hexagonal gallium nitride, Mg(Ga) center, charge 0, spin 1/2, about C1 symmetry, nucleus: Ga with 4 N at 1.91 to 1.96 Å, 1.91 Å from the atom with the most spin, mean of 2 alike, the lower in isotropic coupling's size of 2 such | HSE06 (remark: may not be the lowest state of this charge; the cell is far too small for this state; the isotropic part lacks core polarization) | principal ⁶⁹Ga hyperfine value (smallest in size) -27.9 MHz | principal ⁶⁹Ga hyperfine value (middle in size) -28.9 MHz | principal ⁶⁹Ga hyperfine value (largest in size) -30.4 MHz